Simulation summary

Formula; Space group; Theory; Remark; Result
ZnMnF5; P21/c, monoclinic; r2SCAN+U; -; "nearest neighbours (Mn–F) 1.81 Å; nearest neighbours (Zn–F) 1.97 Å"
Sc3Mg2Pd2; C2/m, monoclinic; r2SCAN; -; "unscreened plasma energy of free electrons 3.13 eV; least unscreened plasma energy over polarisations 2.62 eV; lowest plasmon 11.36 eV; plasmonic quality −ε1/ε2 at 633 nm 0.27; sunlight absorbed by an opaque piece 40 %; daylight through a 10 nm film 32 %"
Ta5Ru6Al; Immm, orthorhombic; r2SCAN; -; formation energy -0.50 eV/atom
AcCr4Am3O12; Pm; r2SCAN+U; -; "other spins edge below the valence band top 0.93 eV; other spins edge above the conduction band bottom 1.65 eV"
TaW4Mo; P21/m, monoclinic; r2SCAN; -; "nearest neighbours (W–W) 2.71 Å; nearest neighbours (W–Mo) 2.74 Å; nearest neighbours (Ta–Mo) 2.75 Å"
nickel antimony sulfide (NiSbS); Pmn21, orthorhombic; r2SCAN; -; "elastic constant (C11) 147 GPa; elastic constant (C12) 65.7 GPa; elastic constant (C13) 58.5 GPa; elastic constant (C22) 159 GPa; elastic constant (C23) 60.6 GPa; elastic constant (C33) 170 GPa"
EuNi5As3; Cmcm, orthorhombic; r2SCAN; -; "electrons per atom (filled shells, Eu 5d) 1.9; electrons per atom (filled shells, Eu 4f) 6.8; band centre from the Fermi level (filled shells, Eu 4f) -0.44 eV; electrons per atom (filled shells, Ni 3d) 8.9; band centre from the Fermi level (filled shells, Ni 3d) -2.15 eV; electrons per atom (filled shells, As 4s) 1.6"
Ho(SeO3)F; P21/c; HSE06; 4f levels left out; theoretical least direct gap 6.02 eV
Rb3PuCl6; P21/c, monoclinic; r2SCAN+rVV10 shifted to the HSE06 gap; -; "onset of direct absorption at 1 per μm 6.13 eV; theoretical onset above band gap 2.34 eV; onset of direct absorption at 10 per μm 6.38 eV; direct absorption at 589 nm 0.00 per μm; efficiency of an ideal solar cell 0.5 μm thick by direct absorption 0.0 %"
Pb2TeBr2; P-3m1, trigonal; r2SCAN+rVV10; -; "electron density of states mass 0.67 m_e; effective density of conduction states at 300 K 1.4e+19 per cm³; distance to the next conduction band 0.72 eV; hole mass 0.92 m_e; hole density of states mass 0.90 m_e; effective density of valence states at 300 K 2.1e+19 per cm³"
BaCu2Sb2; I4/mmm; r2SCAN; -; "interband ε2 (3 eV) 11; interband ε2 (5 eV) 6.8"
LaPdCu; P-6m2, hexagonal; r2SCAN; -; "electrons per atom (filled shells, La 5d) 2.1; band centre from the Fermi level (filled shells, La 5d) -2.53 eV; electrons per atom (filled shells, La 4f) 0.2; band centre from the Fermi level (filled shells, La 4f) -2.30 eV; electrons per atom (filled shells, Pd 4d) 9.3; band centre from the Fermi level (filled shells, Pd 4d) -3.26 eV"